Simulation summary

Within r2SCAN, Ta2Ni3Zn [P63/mmc] is found to have a ΔH_f of -0.21 eV atom⁻¹.